Q: What does r2SCAN give for Lu2W3O12 (space group C2/c)?
A: The photon energy at which the absorption coefficient reaches 10 μm⁻¹ is 4.383 eV, the optical reflectivity at a wavelength of 589 nm is 14.53 %, the real refractive index (589 nm) is 2.232, the k at 589 nm is 0.000, the real refractive index (193 nm) is 2.069 and the k at 193 nm is 1.017.

Task: estimate the B1WC result for Ga6AsP5 (space group R3).
Answer: photon energy at which the absorption coefficient reaches 10 μm⁻¹ 3.316 eV, optical reflectivity at a wavelength of 589 nm 28.13 %, real refractive index (589 nm) 3.259, k at 589 nm 0.001, real refractive index (193 nm) 2.072 and k at 193 nm 3.171

Q: What does PBEsol give for a neutral Sc-on-Bi antisite in ScBiO3 (space group P-1) (30-atom cell)?
A: The photon energy at which the absorption coefficient reaches 10 μm⁻¹ is 3.090 eV, the optical reflectivity at a wavelength of 589 nm is 20.02 %, the real refractive index (589 nm) is 2.620, the k at 589 nm is 0.000, the real refractive index (193 nm) is 2.149 and the k at 193 nm is 1.826.

Task: estimate the PBEsol result for Lu2Zr2O7 pyrochlore.
Answer: photon energy at which the absorption coefficient reaches 10 μm⁻¹ 4.391 eV, optical reflectivity at a wavelength of 589 nm 15.70 %, real refractive index (589 nm) 2.313, k at 589 nm 0.000, real refractive index (193 nm) 2.734 and k at 193 nm 1.141

Task: estimate the HSE06 result for BaSbO3 (space group C2/m).
Answer: photon energy at which the absorption coefficient reaches 10 μm⁻¹ 2.584 eV, optical reflectivity at a wavelength of 589 nm 21.25 %, real refractive index (589 nm) 2.711, k at 589 nm 0.000, real refractive index (193 nm) 2.237 and k at 193 nm 0.481

Task: estimate the B3PW91 result for Cu2AlBS4 (space group C2).
Answer: photon energy at which the absorption coefficient reaches 10 μm⁻¹ 4.398 eV, optical reflectivity at a wavelength of 589 nm 18.79 %, real refractive index (589 nm) 2.530, k at 589 nm 0.000, real refractive index (193 nm) 2.480 and k at 193 nm 1.401

Task: estimate the PBEsol result for alpha′-Ga2S3 (space group Cc).
Answer: photon energy at which the absorption coefficient reaches 10 μm⁻¹ 3.162 eV, optical reflectivity at a wavelength of 589 nm 24.02 %, real refractive index (589 nm) 2.921, k at 589 nm 0.057, real refractive index (193 nm) 2.377 and k at 193 nm 2.052

Task: estimate the HSE06 result for SrYLuF8 (space group C2).
Answer: photon energy at which the absorption coefficient reaches 10 μm⁻¹ 10.55 eV, optical reflectivity at a wavelength of 589 nm 4.011 %, real refractive index (589 nm) 1.501, k at 589 nm 0.000, real refractive index (193 nm) 1.578 and k at 193 nm 0.000

Task: estimate the PBEsol result for Cs2Rb2RhO4 (space group Cm).
Answer: photon energy at which the absorption coefficient reaches 10 μm⁻¹ 1.784 eV, optical reflectivity at a wavelength of 589 nm 31.09 %, real refractive index (589 nm) 2.288, k at 589 nm 1.572, real refractive index (193 nm) 1.645 and k at 193 nm 1.169

Q: What does r2SCAN give for Cu2ZnTiS4 (space group Pmn21)?
A: The photon energy at which the absorption coefficient reaches 10 μm⁻¹ is 1.599 eV, the optical reflectivity at a wavelength of 589 nm is 38.29 %, the real refractive index (589 nm) is 3.457, the k at 589 nm is 1.595, the real refractive index (193 nm) is 1.784 and the k at 193 nm is 1.308.

Task: estimate the MS-B86bl result for Na6S2O9 (space group I4/mmm) (remark: doubtful: the cell isn't fully relaxed).
Answer: photon energy at which the absorption coefficient reaches 10 μm⁻¹ 5.393 eV, optical reflectivity at a wavelength of 589 nm 4.468 %, real refractive index (589 nm) 1.536, k at 589 nm 0.000, real refractive index (193 nm) 1.648 and k at 193 nm 0.101

Q: What does PBEsol give for Cd at the Ti position in LiNbO3-type MgTiO3 (1 in 8)?
A: The photon energy at which the absorption coefficient reaches 10 μm⁻¹ is 0.595 eV, the optical reflectivity at a wavelength of 589 nm is 11.97 %, the real refractive index (589 nm) is 2.051, the k at 589 nm is 0.108, the real refractive index (193 nm) is 2.309 and the k at 193 nm is 1.026.

Q: What does PBEsol give for CuAgZnZrSe4 (space group C2)?
A: The photon energy at which the absorption coefficient reaches 10 μm⁻¹ is 1.806 eV, the optical reflectivity at a wavelength of 589 nm is 40.72 %, the real refractive index (589 nm) is 4.087, the k at 589 nm is 1.304, the real refractive index (193 nm) is 1.926 and the k at 193 nm is 1.495.

Q: What does r2SCAN give for SrIn2O4 (space group P21/m)?
A: The photon energy at which the absorption coefficient reaches 10 μm⁻¹ is 3.922 eV, the optical reflectivity at a wavelength of 589 nm is 11.06 %, the real refractive index (589 nm) is 1.996, the k at 589 nm is 0.000, the real refractive index (193 nm) is 2.109 and the k at 193 nm is 0.633.

Task: estimate the PBEsol result for CdAl4Sb4Se (space group Cm).
Answer: photon energy at which the absorption coefficient reaches 10 μm⁻¹ 2.103 eV, optical reflectivity at a wavelength of 589 nm 41.13 %, real refractive index (589 nm) 4.525, k at 589 nm 0.470, real refractive index (193 nm) 0.890 and k at 193 nm 2.074

Task: estimate the mBEEF result for BaSrGeAs2 (space group P21).
Answer: photon energy at which the absorption coefficient reaches 10 μm⁻¹ 1.440 eV, optical reflectivity at a wavelength of 589 nm 35.46 %, real refractive index (589 nm) 3.568, k at 589 nm 1.117, real refractive index (193 nm) 1.417 and k at 193 nm 1.945